Simulation summary

According to MACE-MPA-0 (machine-learned potential), ordered In₀.₅Al₀.₅P₀.₅As₀.₅ [R3m] ([1-100], [0001] shear strain component = +6.75%) has an E(ε) − E(0) of 8.242 meV/atom and a shear stress τ of 1.557 GPa.

According to rigid-ion Morse (force field), ordered Ba₀.₅Sr₀.₅TiO₃ [P4/mmm] (under uniaxial strain of -2.4% in the [100] direction) has an E(ε) − E(0) of 5.767 meV/atom and a uniaxial normal stress (compression negative) of -6.292 GPa.

At the r²SCAN+D3(BJ) level, Ga₂AlBAs₄ [P3m1] (under uniaxial strain of -3% in the [1-100] direction) shows an E(ε) − E(0) of 7.875 meV/atom and a uniaxial normal stress (compression negative) of -4.170 GPa.

According to PET-MAD-S 1.6 (machine-learned potential), M'-yttrium tantalate (biaxially strained by +3% in the (100) plane) has an E(ε) − E(0) of 17.05 meV/atom and a mean in-plane stress σ∥ (positive = tensile) of 7.000 GPa.

According to PET-MAD-S 1.6 (machine-learned potential), sodium bismuth sulfide [R-3m] (uniaxial strain ∥ [11-20]: +3%, transverse dimensions constant) has an E(ε) − E(0) of 5.758 meV/atom and a uniaxial normal stress (compression negative) of 2.509 GPa.

According to PBEsol, ordered Pb₃SnSe₁.₅Te₂.₅ [Amm2] (biaxially strained by -0.5% in the (001) plane) has an E(ε) − E(0) of 0.696 meV/atom and a mean in-plane stress σ∥ (positive = tensile) of -0.705 GPa.

At the PBEsol level, TiO2 [P3221] (-0.8% biaxial strain in the (0001) plane) shows an E(ε) − E(0) of 0.630 meV/atom and a mean in-plane stress σ∥ (positive = tensile) of -0.535 GPa.

At the PBE+D3(BJ) level, BiSbSe₂I₂ [Pmn2₁] (ε_biax = -2.25% in the (010) plane, all other strains zero) shows an E(ε) − E(0) of 6.510 meV/atom and a mean in-plane stress σ∥ (positive = tensile) of -1.578 GPa.

At the GFN1-xTB (tight binding) level, 4H-silicon carbide (biaxially strained by +1% in the (0001) plane) shows an E(ε) − E(0) of 3.408 meV/atom and a mean in-plane stress σ∥ (positive = tensile) of 4.750 GPa.

At the CHGNet 0.3.0 (machine-learned potential) level, ordered Sc₀.₇₅In₀.₂₅N [R-3m] (under uniaxial strain of -0.75% in the [1-100] direction) shows an E(ε) − E(0) of 0.346 meV/atom and a uniaxial normal stress (compression negative) of -1.202 GPa.

At the PBEsol level, high quartz (silica) (ε_biax = +1.6% in the (0001) plane, all other strains zero) shows an E(ε) − E(0) of 5.680 meV/atom and a mean in-plane stress σ∥ (positive = tensile) of 4.401 GPa.

At the PBEsol level, ordered Cd₀.₂Hg₀.₈S [R3m] (ε_biax = -2.4% in the (0001) plane, all other strains zero) shows an E(ε) − E(0) of 13.07 meV/atom and a mean in-plane stress σ∥ (positive = tensile) of -3.616 GPa.